Computed values

crystal & system & functional & remark & initial-state O 1s binding-energy shift (relative to its element's mean in the defect-free film) [eV] & initial-state O 1s binding-energy shift (relative to the same atom without the defect) [eV] \\
\hline
InGaZnO$_4$ with an amorphous structure & O atom (neighbours Zn at 2.05 Å (which has 5 O), In at 2.12 Å (5 O), In at 2.18 Å (5 O), In at 2.27 Å (5 O); 2.72 Å from the defect) at an O vacancy holding one H (charge +1; as H on metal; the missing O was bonded to 3 In and 1 Zn; nearest metals In at 2.1 Å, In at 2.3 Å, In at 2.4 Å, Zn at 2.4 Å and Zn at 3.0 Å) & r²SCAN & not checked against measurements; a learned potential made the glass; without the cell's charged background, about 0.2 eV higher per unit of positive charge; with the core hole its sign may differ & 0.35 & 0.48 \\